Calculated properties

compound & symmetry & functional & result \\
\hline
MgAl2H8 & P-3m1 & PBEsol+D3(BJ) & theoretical VBM–CBM gap 4.31 eV \\
BaO$_{6}$SrTiZr & F$\bar{4}$3m & DFT-r2SCAN & average electron effective mass 0.65 m_e \\
Li2Ga2Se3S & Cm & PET-OMAD-S (machine-learned potential) & transverse elastic wave velocity in the polycrystal 1.982 km s⁻¹; elastic Debye temperature θ$_{D}$ 235.6 K \\
C$_{2}$Ni$_{6}$SScTe & Pm & PET-OMat-S (machine-learned potential) & Voigt–Reuss–Hill shear modulus 22.91 GPa; VRH-averaged elastic modulus E 61.62 GPa; max. Γ phonon freq. (computed cell) 724.4 cm⁻¹ \\